We ran r²SCAN with semicore states on the 54 Zn atoms in a-InZnO (In:Zn = 1:3) (defect-free, quenched sample 5) (remark: such values missed their lab check; a learned potential made the glass) and found that its average magnitude of the ⁶⁷Zn quadrupole coupling constant C_Q over all Zn atoms is 21.3 MHz, its mean absolute ⁶⁷Zn quadrupolar coupling constant C_Q over the 49 sites coordinated by 4 O atoms is 22.1 MHz and its mean absolute ⁶⁷Zn quadrupolar coupling constant C_Q over the 4 sites coordinated by 5 O atoms is 14.2 MHz.
We ran LAK on r²SCAN geometries on the 18 Zn atoms in amorphous oxide with a metal composition of In:Ga:Zn = 1:2:1 (defect-free, quenched sample 7) (remark: such values missed their lab check; a learned potential made the glass) and found that its average magnitude of the ⁶⁷Zn quadrupole coupling constant C_Q over all Zn atoms is 22.0 MHz and its mean absolute ⁶⁷Zn quadrupolar coupling constant C_Q over the 15 sites coordinated by 4 O atoms is 22.1 MHz.
When the 60 Zn atoms in a-InZnO (In:Zn = 1:5) (defect-free, quenched sample 4) is calculated with LAK on r²SCAN geometries (remark: such values missed their lab check; a learned potential made the glass), the average magnitude of the ⁶⁷Zn quadrupole coupling constant C_Q over all Zn atoms is 20.5 MHz, the mean absolute ⁶⁷Zn quadrupolar coupling constant C_Q over the 50 sites coordinated by 4 O atoms is 21.0 MHz and the mean absolute ⁶⁷Zn quadrupolar coupling constant C_Q over the 9 sites coordinated by 5 O atoms is 14.0 MHz.
When an amorphous oxide with a metal composition of In:Ga:Zn = 2:1:3 (defect-free) is calculated with r²SCAN with semicore states (remark: such values missed their lab check; a learned potential made the glass), the mean size of the quadrupole coupling C_Q of ⁶⁷Zn, highest of 7 quenched samples is 24.1 MHz, the 1σ spread of the average magnitude of the ⁶⁷Zn nuclear quadrupole coupling constant (C_Q) over 7 quenched structures is 1.6 MHz, the average magnitude of the ⁷¹Ga quadrupole coupling constant C_Q, mean of 7 quenched samples is 16.3 MHz, the mean size of the quadrupole coupling C_Q of ⁷¹Ga, lowest of 7 quenched samples is 14.5 MHz, the mean size of the quadrupole coupling C_Q of ⁷¹Ga, highest of 7 quenched samples is 18.2 MHz and the 1σ dispersion of the mean absolute C_Q(⁷¹Ga) over 7 quenched samples is 1.3 MHz.